With HSE03, we obtain for Mn₂TiS₄(010) (C2/m, #12) (8.2 Å slab) (remark: doubtful) an electron work function of 5.3 eV. With TM, we obtain for LaNi₂GeSb(110) (P4/nmm, #129) (8.6 Å slab) an electron work function of 4.0 eV. With DFT-r2SCAN, we obtain for YZn₂Ga₂(100) (P4/nmm, #129) (4.1 Å slab) an electron work function of 4.0 eV. Calculations on Hf₂InN(112̄0) (R3m, #160) (9.6 Å slab) with DFT-r2SCAN yield an electron work function of 3.5 eV. With r²SCAN+rVV10, we obtain for CoNi₂Sn₄(110) (C2/m, #12) (11.3 Å slab) an electron work function of 4.6 eV. With DFT-HSE06, we obtain for the (001) surface of Ta2Nb2Mn (I4/mmm) (8.1 Å film) an electron work function of 4.2 eV. Calculations on ordered HfSb₀.₂₅As₀.₂₅P₀.₅(112̄0) (P6̄m2, #187) (3.7 Å slab) with rev-vdW-DF2 yield an electron work function of 4.8 eV. With DFT-r2SCAN, we obtain for the (0001) surface of RuRh3 (P63/mmc) (4.3 Å film) an electron work function of 5.2 eV. Calculations on FeRh₅Ga₄(110) (P4/mmm, #123) (8.4 Å slab) with BEEF-vdW yield an electron work function of 5.0 eV. With vdW-DF-C09, we obtain for CrCoP(001) (Pnma, #62) (9.9 Å slab) an electron work function of 4.2 eV. With DFT-HSE06, we obtain for NaCl-type ruthenium monohydride(110) (9.8 Å slab) an electron work function of 4.4 eV. Calculations on HfZr₄C₄N(110) (I4/mmm, #139) (7.0 Å slab) with DFT-HSE06 (remark: doubtful) yield an electron work function of 3.4 eV. With DFT (LDA), we obtain for the (110) surface of VNi2Ga (Fm-3m) (4.0 Å film) (remark: doubtful) an electron work function of 4.7 eV. Calculations on V₂Rh₃(110) (Immm, #71) (8.6 Å slab) with vdW-DF3-opt2 yield an electron work function of 5.0 eV. Calculations on the (11-20) surface of AgInSn (R3m) (8.4 Å film) with BEEF-vdW yield an electron work function of 4.2 eV. Calculations on TiCuAl(112̄0) (P6̄m2, #187) (6.3 Å slab) with DFT-r2SCAN yield an electron work function of 4.4 eV. Calculations on Zr₄RuRh(110) (P4/mmm, #123) (4.6 Å slab) with DFT-HSE06 yield an electron work function of 3.8 eV. With TM, we obtain for the (110) surface of InGaAsSb (P4mm) (10.8 Å film) an electron work function of 4.2 eV. With optB88-vdW, we obtain for Mg₂Pd₃Zn₄(010) (C2/m, #12) (3.9 Å slab) an electron work function of 3.0 eV. With DFT-HSE06, we obtain for Pt₅Ni₄Cu(110) (P4/mmm, #123) (5.7 Å slab) an electron work function of 4.8 eV. Calculations on Pt₃Pd(101̄0) (P6₃/mmc, #194) (9.4 Å slab) with DFT (LDA) yield an electron work function of 5.8 eV. With DFT-HSE06, we obtain for NbSi(001) (P2₁3, #198) (10.0 Å slab) an electron work function of 4.0 eV. With SCAN+rVV10, we obtain for Ca₂LaIr(110) (Pnma, #62) (8.9 Å slab) an electron work function of 2.9 eV. With DFT-r2SCAN, we obtain for a (110) slab of NbRh₂Al₃ (thickness ≈ 8 Å, indices referred to the ordered cell, Ag substituted for the outermost Al) an electron work function of 4.6 eV.